compound & symmetry & case & method & remark & isotropic hyperfine coupling A_iso of the ⁷³Ge nucleus [MHz] & b(⁷³Ge) (hyperfine tensor with A∥ = a + 2b) [MHz] \\
\hline
rutile GeO2 & P42/mnm & Sc incorporated on the Ge sublattice, charge 0, spin 1/2, about Cs symmetry, nucleus: Ge with 6 O at 1.88 to 1.91 Å, 4.32 Å from the atom with the most spin, mean of 2 alike & PBEsol on HSE06 geometries & the isotropic part lacks core polarization & 1.41 & -0.02 \\
wurtzite AlN & P63mc & Ge–Ga defect pair (Ge_Al–Ga_Al), charge 0, spin 1/2, about Cs symmetry, nucleus: Ge with 4 N at 1.96 to 1.99 Å, part of the defect and with the most spin & r²SCAN on HSE06 geometries & this charge is never the stable one; the isotropic part lacks core polarization & -544 & -8.39 \\